Formula & Space group & Case & Theory & Remark & Result \\
\hline
monoclinic InAl₃Ga₃P₄Sb₃ & Cm, #8 & under biaxial strain of +3% in the (001) plane & HSE06 & - & longest distance from Ga to its first shell of neighbours 2.716 Å; strain normal to the (001) plane -2.188 % \\
orthorhombic GaAl₄N₅ & Immm, #71 & -3% strain applied along the [010] axis & r2SCAN & - & longest distance from Ga to its first shell of neighbours 2.104 Å; mean transverse strain 0.953 % \\
triclinic GaBr₂I & P1̄, #2 & 6 GPa & HSE06+D3 & - & longest distance from Ga to its first shell of neighbours 2.274 Å; change in volume -29.53 % \\
orthorhombic In₂Ga₂AsSb₃ & Pmm2, #25 & under biaxial strain of -2% in the (100) plane & r2SCAN & - & longest distance from Ga to its first shell of neighbours 2.659 Å; strain normal to the (100) plane 1.569 % \\
GaAl3N4 & Amm2 & +1% uniaxial strain along [100] & r2SCAN & - & longest distance from Ga to its first shell of neighbours 1.950 Å; mean transverse strain -0.242 % \\
monoclinic Ga₃AlN₂P₂ & Cm, #8 & +1.5% strain applied along the [010] axis & r2SCAN & - & longest distance from Ga to its first shell of neighbours 2.321 Å; mean transverse strain -0.350 % \\
orthorhombic InGaO₃ & Cmc2₁, #36 & -0.75% strain applied along the [100] axis & r2SCAN+D3(BJ) & - & longest distance from Ga to its first shell of neighbours 1.970 Å; mean transverse strain 0.373 % \\
monoclinic In₃GaSeS₃ & Pm, #6 & under biaxial strain of -1% in the (001) plane & HSE06 & - & longest distance from Ga to its first shell of neighbours 2.677 Å; strain normal to the (001) plane 0.283 % \\
triclinic CdAlGaSe₃Te & P1, #1 & under biaxial strain of +1.5% in the (100) plane & r2SCAN & - & longest distance from Ga to its first shell of neighbours 2.619 Å; strain normal to the (100) plane -1.171 % \\
orthorhombic InGa₃NP₂As & Pmm2, #25 & under biaxial strain of +1.5% in the (001) plane & r2SCAN & - & longest distance from Ga to its first shell of neighbours 2.424 Å; strain normal to the (001) plane -1.523 % \\
orthorhombic SrCa₂Ga₄ & Immm, #71 & - & r2SCAN & doubtful: two programs disagree under PBEsol & longest distance from Ga to its first shell of neighbours 2.523 Å \\
orthorhombic InGa₃N₄ & Pmm2, #25 & 16 GPa & r2SCAN & - & longest distance from Ga to its first shell of neighbours 1.932 Å; change in volume -7.321 % \\
orthorhombic TiV₂Ga₃ & Cmmm, #65 & -1.2% strain applied along the [010] axis & r2SCAN & - & longest distance from Ga to its first shell of neighbours 2.782 Å; mean transverse strain 0.457 % \\
In2Ga4PAs5 & Pmm2 & -3.6% uniaxial strain along [001] & HSE06 & - & longest distance from Ga to its first shell of neighbours 2.469 Å; mean transverse strain 1.209 % \\
orthorhombic InGa₃AsBi₃ & Amm2, #38 & under biaxial strain of +0.5% in the (001) plane & r2SCAN & - & longest distance from Ga to its first shell of neighbours 2.791 Å; strain normal to the (001) plane -0.570 % \\
monoclinic CsGaSe₂ & C2/c, #15 & 2 GPa & r2SCAN & - & longest distance from Ga to its first shell of neighbours 2.408 Å; change in volume -10.86 % \\
AgGaSeTe & Cc & at 1.5 GPa & HSE06 & - & longest distance from Ga to its first shell of neighbours 2.609 Å; change in volume -2.821 % \\
orthorhombic GaBiO₄ & Cmmm, #65 & - & r2SCAN & - & longest distance from Ga to its first shell of neighbours 2.012 Å \\
monoclinic gallium oxide & - & under biaxial strain of -1.5% in the (001) plane & r2SCAN & - & longest distance from Ga to its first shell of neighbours 2.057 Å; strain normal to the (001) plane 0.942 % \\
orthorhombic TiGaSi & Cmcm, #63 & 12 GPa & r2SCAN & - & longest distance from Ga to its first shell of neighbours 3.030 Å; change in volume -7.837 % \\
monoclinic Cu₂Ga₂STe₃ & C2, #5 & under biaxial strain of +1% in the (001) plane & HSE06 & - & longest distance from Ga to its first shell of neighbours 2.647 Å; strain normal to the (001) plane -0.878 % \\
triclinic Ga₄Se₃S₅ & P1, #1 & under biaxial strain of +2.4% in the (001) plane & r2SCAN & - & longest distance from Ga to its first shell of neighbours 2.485 Å; strain normal to the (001) plane -2.593 % \\
orthorhombic GaAl₃P₂As₂ & Amm2, #38 & 4 GPa & r2SCAN & - & longest distance from Ga to its first shell of neighbours 2.407 Å; change in volume -4.307 % \\
monoclinic Ga₃AlPSb₃ & Cm, #8 & under biaxial strain of -2% in the (010) plane & r2SCAN & - & longest distance from Ga to its first shell of neighbours 2.653 Å; strain normal to the (010) plane 1.230 % \\